## niobium cluster containing 4 atoms, supported on tantalum(110), no chemical reaction with the support
RPBE results
remark: the same calculation in r2SCAN+rVV10 missed its lab check
energy of the heaped or upright form relative to the flat-lying form: 1.97 eV

## cluster of 4 Nb atoms on Si(111) with each top Si atom bonded to one CH₃, no chemical reaction with the support
rev-vdW-DF2 results
remark: the same calculation in r2SCAN+rVV10 missed its lab check; may include a change of the surface itself; rests on an intact structure that is metastable against reacting with the surface
energy of the heaped or upright form relative to the flat-lying form: -0.49 eV

## a 3-atom Zn cluster on Mo(110), unreacted with the surface
PBEsol results
remark: the same calculation in r2SCAN+rVV10 missed its lab check
energy of the heaped or upright form relative to the flat-lying form: 1.32 eV

## adsorbed zinc cluster of 5 atoms on clean MgO(100), no chemical reaction with the support
rev-vdW-DF2 results
remark: the same calculation in r2SCAN+rVV10 missed its lab check; a larger cell may hold a lower, longer shape
energy of the heaped or upright form relative to the flat-lying form: -0.15 eV

## Sb6 adsorbed on single-layer 1T-HfS₂, no chemical reaction with the support
HSE06+D3(BJ)//r2SCAN+rVV10 results
remark: the same calculation in r2SCAN+rVV10 missed its lab check; the program warned about an electronic state; the flat form isn't level
energy of the heaped or upright form relative to the flat-lying form: -1.94 eV

## a 5-atom Sn cluster on monolayer 1T-PtSe2, unreacted with the surface
rev-vdW-DF2 results
remark: the same calculation in r2SCAN+rVV10 missed its lab check
energy of the heaped or upright form relative to the flat-lying form: -0.22 eV

## adsorbed gold cluster of 6 atoms on clean InP(110), no chemical reaction with the support
rev-vdW-DF2 results
remark: the same calculation in r2SCAN+rVV10 missed its lab check; rests on an intact structure that is metastable against reacting with the surface; the flat form isn't level
energy of the heaped or upright form relative to the flat-lying form: 0.16 eV

## 2-atom zinc cluster on the bare (001) face of β-Mo₂N, no chemical reaction with the support
PBEsol results
remark: the same calculation in r2SCAN+rVV10 missed its lab check
energy of the heaped or upright form relative to the flat-lying form: 0.82 eV

## adsorbed rhenium cluster of 3 atoms on clean ZrN(100), no chemical reaction with the support
r2SCAN+rVV10 results
remark: this method missed its lab check; the program warned about an electronic state
energy of the heaped or upright form relative to the flat-lying form: 0.85 eV